We ran RPBE-D3//r²SCAN+rVV10 on SiMe3(NMe2) adsorbed on GaN(0001), with three F for every four top Ga atoms (intact molecule, surface coverage 0.95 nm^-2) (remark: not checked against measurements; the slab has an unscreened polarization field; a bond of the surface opens) and found that its adsorbate binding energy E_b (more negative = stronger binding) is -1.56 eV.
We ran r²SCAN+rVV10//rev-vdW-DF2 on the reaction 2/3 ScSi(s) + SiH2I2(g) → 2/3 ScI3(s) + 5/3 Si(s) + H2(g) (remark: not checked against measurements) and found that its ZPE-uncorrected reaction energy (electronic energies only) is -2.12 eV, its Gibbs reaction energy at 200 °C, all gases at 1 bar each is -1.83 eV, its Gibbs reaction energy at 300 °C, all gases at 1 bar each is -1.77 eV and its Gibbs reaction energy at 400 °C, all gases at 1 bar each is -1.72 eV.
When an In atom (neighbours O at 2.17, 2.21, 2.24, 2.25 and 2.26 Å; H at 1.85 Å; nearest metal Ga at 3.20 Å; 1.85 Å from the defect) at an O vacancy with one H 3.7 Å away (charge -1; as H on metal; the missing O was bonded to 4 In; the metals nearest to the vacant site are Ga at 1.7 Å, In at 1.7 Å, In at 1.8 Å, In at 3.2 Å and Zn at 3.6 Å) in amorphous InGaZnO_x (In/Ga/Zn molar ratio 4/1/1) is calculated with r²SCAN (remark: not checked against measurements; a learned potential made the glass; it may ionize in a larger cell; metals trap two of the electrons, and in HSE06 such forms are almost never as stable as charge +1; without the cell's charged background, about 0.2 eV higher per unit of positive charge; with the core hole its sign may differ), the initial-state In 1s core-level binding energy shift relative to the In average in the defect-free film is 0.17 eV and the In 1s BE shift (initial state only, same atom, defective minus pristine) is 0.32 eV.
When the reaction MoO2(acac)2* → MoO(acac)2* + O* on Mo(321) precovered with 5.4 Si per nm² (1.67 nm² cell, acac: acetylacetonate) is calculated with RPBE//rev-vdW-DF2 (remark: the clean surface was searched harder than the layer; it binds differently on the clean surface), the coverage-induced shift of the transition-state energy from its clean-surface value, both relative to the gas phase is 1.91 eV.
We ran rev-vdW-DF2 on the band of the bend of OH bonded to Hf and Si (mixed with the wag of NH2 bonded to Hf and N; one mode per cell) at the reacting site after the step O-HfCl3* + N2H4 → O-HfCl2(NHNH2)* + HCl (earlier: HfCl4 binds at O-H and loses Cl as HCl) on α-cristobalite SiO2(101) with 4.9 single silanols per nm² (1.6 nm² cell) (remark: such values missed their lab check in r2SCAN+rVV10; the product may have lower forms) and found that its harmonic wavenumber is 1039 cm⁻¹.
When Al on Ge's site next to a vacancy of O in rutile GeO2 (P42/mnm) (charge 0, spin 1/2, about C2v symmetry, nucleus: O with 3 Ge at 1.88 to 1.90 Å, 1.9 Å from the atom with the most spin, mean of 4 alike) is calculated with r²SCAN on HSE06 geometries (remark: this charge is never the stable one), the quadrupolar coupling constant χ of oxygen-17 is 7.85 MHz and the spin density integrated over the atom's Voronoi cell is 0.038 electrons.
When isolated Ti_ad on Au(111) (biaxial tension, ε = 1.5%) is calculated with transition-state theory on PBEsol with r²SCAN+rVV10's prefactor (remark: not checked against measurements; the prefactor is assumed, and may be tenfold off), the rate per path of the adatom exchange mechanism with a surface-layer atom at 25 °C is 3.6e+07 s⁻¹, the rate per path of the adatom exchange mechanism with a surface-layer atom at 100 °C is 3.6e+08 s⁻¹, the rate per path of the adatom exchange mechanism with a surface-layer atom at 250 °C is 5e+09 s⁻¹ and the rate per path of the adatom exchange mechanism with a surface-layer atom at 400 °C is 2.2e+10 s⁻¹.
We ran r²SCAN on V impurity in titanium monosilicide (#62) (element-rich limits at μ_i = μ_i(pure element) or where a vacancy formation energy reaches zero, other compounds neglected) (remark: this method missed its lab check) and found that its activation energy for Ti-vacancy-mediated diffusion at equilibrium under Ti-rich conditions, referenced to the most stable site is 6.59 eV and its activation energy for Ti-vacancy-mediated diffusion at equilibrium under Si-rich conditions, referenced to the most stable site is 4.98 eV.
We ran RPBE on rescaled r²SCAN geometries on an isolated 3.01 nm thick (111) slab of titanium aluminide (#123) (orientation relative to the four-atom cell axes, thickness of 13 atomic planes) (remark: this method missed its lab check on elements' work functions) and found that its Φ is 4.20 eV.
When the reaction BC* → B* + C* on Al/Co-terminated CoAl(110) is calculated with harmonic transition-state theory on RPBE//rev-vdW-DF2 (remark: the saddle has no imaginary mode on a rigid slab), the log10 of the reverse rate constant in s⁻¹ at 300 °C, per site at unit coverages is -1.8.
When amorphous gallium zinc oxide (Ga:Zn = 1:5 in atomic ratio) with interstitial fluorine (averaged over sites) is calculated with HSE06 + transition-state theory with r²SCAN prefactors (remark: a learned potential made the glass; not checked against measurements; a lower hop is often missed; one hop doesn't show how mobile it is), the lg of the lowest-barrier F migration-hop rate in s⁻¹, charge -1, at 100 °C is 1.7, the lg of the lowest-barrier F migration-hop rate in s⁻¹, charge -1, at 250 °C is 4.8 and the lg of the lowest-barrier F migration-hop rate in s⁻¹, charge -1, at 400 °C is 6.6.
When Ca substituting for Al (Ca_Al) in Ga3AlP4 (#215) (ordered alloy, at the chemical-potential limit that minimizes the defect formation energy, μ_Ca = -2.4 eV and μ_Al = -1.25 eV referenced to the elements) is calculated with r²SCAN with HSE06 band edges (remark: not converged with the cell's size; not checked against measurements), the E_f(q = -1, E_F = E_VBM) is 3.50 eV and the E_form (E_F at midgap) is 2.35 eV.
We ran HSE06 ΔSCF on r²SCAN geometries on a complex of C substituting for O and La substituting for Zr (C_O–La_Zr) in baddeleyite (zirconium dioxide) (charge -1, on the O site with 4 Zr at 2.15 to 2.27 Å, atom: Zr with 6 O at 2.04 to 2.40 Å and 1 C at 2.10 Å, 2.1 Å from the defect) (remark: such values missed their lab check, which had only other elements) and found that its Zr 3d core-level binding energy shift from the defect-free crystal is -1.39 eV.
When an O atom (neighbours Ga at 1.82 Å (which has 4 O), Ga at 1.85 Å (4 O), In at 2.17 Å (5 O)) in amorphous InGaZnO_x (In/Ga/Zn molar ratio 3/1/2) (no defects, quench #5, broadening = 1 eV, energy calibrated to expt. ZnO peak) is calculated with r²SCAN with a full core hole (remark: such values missed their lab check; a learned potential made the glass), the X-ray absorption onset E_onset at the O K edge (0.25 Mb criterion) is 532.62 eV, the O K-edge XAS centroid (528–548 eV) is 538.59 eV, the O K-edge XAS peak position (1st of 2 peaks) is 536.2 eV and the energy of the 2nd of 2 peaks in the O K-edge XANES is 544.9 eV.
We ran PBEsol on r²SCAN geometries on one impact of a neutral 50 eV Kr atom on Cl-Si(100)(2×1) with one Si-Cl bond on each dimer atom (0° incidence, line of flight 1.91 Å from Si located 1.2 Å under the top and 0.14 Å from Si located 2.5 Å under the top, surface temperature 0 K, at the frame of greatest force on the projectile) (remark: not checked against measurements; one trajectory, not a mean) and found that its potential energy change ΔE_pot from the resting slab and far-off projectile is 16.86 eV.
When a Zn atom (neighbours O at 1.94, 1.95, 1.98 and 2.35 Å; nearest metal Ga at 2.87 Å; 1.92 Å from the defect) at an O vacancy with one H 3.1 Å away (charge 0; as H on metal; the missing O was bonded to 1 In, 1 Ga and 2 Zn; the metals nearest to the vacant site are Zn at 1.9 Å, In at 2.2 Å, In at 2.4 Å, Ga at 2.7 Å and Ga at 3.4 Å) in amorphous In-Ga-Zn oxide (In:Ga:Zn = 4:2:3) is calculated with r²SCAN (remark: a learned potential made the glass; it may ionize in a larger cell; this form is never the stable one in HSE06), the integrated s spin density within the atom's PAW sphere is 0.017 electrons, the p component of the local spin magnetization in the PAW sphere is 0.013 electrons and the d contribution to the atomic spin moment inside the PAW sphere is 0.006 electrons.
We ran CCSD(T)//ωB97X-D3(BJ) on the reaction Co(CO)3(NO)(g) + e⁻ → Co(CO)3⁻(g) + NO(g) (remark: not checked against measurements; some of this molecule's thresholds have a large triples correction) and found that its 0 K thermochemical threshold energy is 0.05 eV.
We ran binary-encounter-Bethe (BEB) theory on G0W0 levels//ωB97X-D3(BJ) on gaseous PdCl (name: palladium monochloride) (remark: not checked against measurements) and found that its total electron ionization cross section at 70 eV is 10.2 Å², its total electron ionization cross section at 100 eV is 10.0 Å², its total electron ionization cross section at 200 eV is 8.09 Å², its total electron ionization cross section at 500 eV is 4.86 Å² and its total electron ionization cross section at 1000 eV is 2.97 Å².
We ran LAK on r²SCAN geometries on an O atom (bonded to 1 In, 1 Ga and 1 Zn; to 2 In, 1 Ga and 1 Zn without the defect; 3.02 Å from the defect) at an O vacancy with one H 4.6 Å away (charge +1; as H on metal; the missing O was bonded to 1 In and 3 Zn; the metals nearest to the vacant site are Zn at 1.9 Å, Zn at 2.3 Å, In at 2.6 Å, Zn at 2.9 Å and Ga at 3.2 Å) in amorphous InGaZnO4 quenched at 270 K/ps (remark: such values missed their lab check; a learned potential made the glass; includes a lasting rearrangement of the glass) and found that its ¹⁷O quadrupole coupling C_Q (eQV_zz/h) is 2.71 MHz.
We ran r²SCAN+rVV10 on initially bare α-MoO3(010), after replacing 3.1 O per nm² by 2 Cl each (1.29 nm² cell) (remark: a rebuilt layer, which a real surface needn't reach; from a provisional projection; the slab may be too thin) and found that its pre-modification mean ICOHP of the back bonds to O that survive, at surface Mo that becomes bonded to 1 added Cl is -5.62 eV and its post-modification mean ICOHP of surviving back bonds to O at surface Mo bonded to 1 added Cl is -6.60 eV.
We ran PBEsol on Ti substituting for Al (Ti_Al) in aluminum antimonide (#216) (q = -1, spin state 2S = 2) (remark: its small supercell probably lowers the symmetry) and found that its on-site spring constant k_min of titanium in the most compliant direction is 8.8 eV/Å², its Ti self-force constant in the principal direction of intermediate stiffness is 8.8 eV/Å² and its largest eigenvalue of the on-site force-constant matrix of Ti is 8.9 eV/Å².
We ran RPBE on r²SCAN geometries on Sb on Zr's site in amorphous ZrB2 (mean over sites) (remark: not checked against measurements; a learned potential made the glass) and found that its substitutional energy with respect to bulk antimony and bulk zirconium is 3.90 eV.
When a vacuum-separated Hf0.5Zr0.5O2 (011) slab containing 8 cation planes and constructed from the non-centrosymmetric orthorhombic structure (space group Pca2_1) (polar axis: c, ordering: alternate Hf and Zr planes, adsorbates: none) is calculated with r²SCAN+rVV10 (remark: not checked against measurements; includes the effect of the field from its faces' net charge; it may have no barrier to the lower form; only metastable), the slab energy in excess of the bulk crystal divided by the total area of both surfaces is 2.035 J m-2, the ΔE vs. bulk monoclinic (P21/c) is 633.7 meV per cation and the energy relative to the most stable structure found for this film is 104 meV per cation.
When the reaction of one Mo(PF3)6, one Si2Cl6 and 3 H2, all in the gas phase, to give one solid MoSi2 plus 6 gaseous PF3 and 6 gaseous HCl is calculated with optB88-vdW//rev-vdW-DF2 (remark: this method missed its lab check, putting depositions too far uphill), the Gibbs reaction energy at 200 °C, all gases at 1 bar each is 0.83 eV, the Gibbs reaction energy at 300 °C, all gases at 1 bar each is -0.29 eV and the Gibbs reaction energy at 400 °C, all gases at 1 bar each is -1.40 eV.